Computed values

## Mg2Sc2O5 [Cmcm]
r²SCAN results
mean atomic volume: 10.6 Å³ per atom

## aluminium orthovanadate [R-3]
r²SCAN results
ΔHf: -2.75 eV/atom

## Ni3Cr4O9 [C2/c]
r²SCAN results
ΔHf: -1.89 eV/atom

## Hf2Zr3Ge5 [R-3m]
r²SCAN results
magnetization M: 0.00 μB per atom